DFT results

[TM] AmOBr, sheet, +2.25% biaxial strain in its plane: magnetic moment per atom = 2.00 Bohr magnetons per atom
[LDA] tetragonal YRh2B2C (I4/mmm), at 20 GPa: density of electronic states g(E) within roughly 0.2 eV on either side of the Fermi level = 0.316 states/eV per atom
[vdW-DF-cx] CuMoFe2Pt4 (P4/mmm), +1.5% biaxial strain in the (001) plane: density of electronic states g(E) within roughly 0.2 eV on either side of the Fermi level = 0.684 states/eV per atom, spin polarisation near the Fermi level = -18.88 %, maximum local spin moment = 2.894 μB
[mTASK] monoclinic Ba2TlNbO6 (C2/m): calculated band-gap energy = 2.80 eV
[r²SCAN] WTiIr2O8 (Cmm2), +0.5% biaxial strain in the (100) plane: first-shell O bond distance (max.) = 2.102 Å, strain perpendicular to the (100) plane = -0.244 %
[GGA-PBEsol] PbTaNbV2O11 (R3m), +2% biaxial strain in the (0001) plane, other dimensions held: energy relative to the unstrained structure = 7.371 meV/atom, mean in-plane stress (negative in compression) = 4.141 GPa
[PET-OMAD-S (machine-learned potential)] Ga4Al3P6As (R3m), -0.5% biaxial strain in the (10-10) plane: volume per atom = 20.5 Å³ per atom
[r²SCAN] tetragonal CsMnOSe (P4/nmm), on the lattice of TlMnOSe: density of electronic states g(E) within roughly 0.2 eV on either side of the Fermi level = 0.659 states/eV per atom, spin polarisation near the Fermi level = 99.24 %, maximum local spin moment = 3.993 μB
[r²SCAN-L] B2 TiPd (Pm-3m), at 7.5 GPa: density of electronic states g(E) within roughly 0.2 eV on either side of the Fermi level = 1.549 states/eV per atom, avg. Fermi velocity v_F = 3.553 10⁵ m/s
[r²SCAN] rhombohedral MnIn2AlO6 (R3): formation enthalpy = -2.21 eV/atom
[HSE] rhombohedral NaScBi2O6 (R3): calculated band-gap energy = 1.88 eV
[HISS] trigonal CaH2Te2 (P-3m1): calculated band-gap energy = 3.27 eV
[r²SCAN+D3(BJ)] monoclinic C6H6N2OS2 (P21), at 1 GPa (remark: without LO-TO splitting): highest phonon wavenumber at q = 0 (without LO–TO splitting) = 3532 cm-1
[r²SCAN] tetragonal Ba2Pd4As3Sb (P-4m2): lattice parameter along the a axis = 4.589 Å, c lattice constant = 10.43 Å, calculated density = 7.914 g/cm^3, mean nearest-neighbour (NN) spacing = 2.780 Å
[r²SCAN-L] tetragonal MgZnO2 (I-42d), +0.75% biaxial strain in the (001) plane: orientationally averaged effective hole mass (harmonic average) = 1.056 mₑ
[HSE] Sc3SnP2 (P63/mmc): calculated band-gap energy = 0.00 eV
[DD-r²SCANH] triclinic C7H6ClNO2 (P-1), at 3 GPa: calculated minimum direct band gap = 5.874 eV
[MACE-MPA-0 (machine-learned potential)] orthorhombic Ga2AlN2As (Imm2) (remark: doubtful: it relaxed to a cell whose proportions differ from the given one's by over 8%; without LO-TO splitting): highest phonon wavenumber at q = 0 (without LO–TO splitting) = 536 cm-1
[r²SCAN] Ir2Ni4Al2C (P4/mmm), on the lattice of Ir2Ni4In2C: mean nearest-neighbour (NN) spacing = 2.238 Å, average distance from the Al site to its 12 nearest neighbors = 2.743 Å
[DD-r²SCANH] CsYMnCl6 (P-31m): magnetic moment per atom = 0.56 Bohr magnetons per atom
[MS0] tetragonal Ir3P2 (P-4m2) (remark: doubtful: it includes the strain energy of another functional's geometry): formation enthalpy = -0.13 eV/atom
[r²SCAN] MgZnS2 (P1), P1 order: formation enthalpy = -1.31 eV/atom
[PET-OMAD-S (machine-learned potential)] tetragonal Sc4ZrLi5 (P4/mmm): C44 = 28.31 GPa, ν_VRH = 0.325, longitudinal acoustic velocity (polycrystalline average) = 4.835 km/s, transverse sound velocity v_t of the polycrystalline aggregate = 2.463 km/s, θ_D from the mean sound velocity = 303.8 K
[HISS] monoclinic Si2H2Cl4 (P21/c) (remark: doubtful): orientationally averaged effective hole mass (harmonic average) = 6.120 mₑ
[MACE-MPA-0 (machine-learned potential)] Pb4CdSe5 (I4/mmm): bulk modulus B_0 = 40 GPa
[vdW-DF2] monoclinic AuAg2Sn4 (C2/m): density of electronic states g(E) within roughly 0.2 eV on either side of the Fermi level = 0.391 states/eV per atom
[vdW-DF2] rhombohedral Mg2NiGaO6 (R3), -1% biaxial strain in the (0001) plane: density of electronic states g(E) within roughly 0.2 eV on either side of the Fermi level = 0.574 states/eV per atom, spin polarisation near the Fermi level = -77.65 %, maximum local spin moment = 0.198 μB
[HISS] Ti2Ni4ZnAl (P-3m1), -2.4% uniaxial strain along [1-100]: density of electronic states g(E) within roughly 0.2 eV on either side of the Fermi level = 0.563 states/eV per atom, energy relative to the unstrained structure = 3.583 meV/atom, σ_uniaxial (tensile > 0) = -4.012 GPa
[GGA-PBEsol] rhombohedral Ag3AsSe3 (R3c), +1.5% biaxial strain in the (0001) plane, other dimensions held: orientationally averaged effective hole mass (harmonic average) = 0.394 mₑ, energy relative to the unstrained structure = 2.498 meV/atom, mean in-plane stress (negative in compression) = 1.234 GPa
[GGA-PBEsol] rhombohedral Fe3Cu4 (R3), +4.5% biaxial strain in the (10-10) plane, other dimensions held: magnetic moment per atom = 1.09 Bohr magnetons per atom
[MACE-MPA-0 (machine-learned potential)] hexagonal MoNi3 (P63/mmc): bulk modulus B_0 = 205 GPa
[GGA-PBEsol] orthorhombic Cs2Na2HfS4 (C222): calculated band-gap energy = 2.96 eV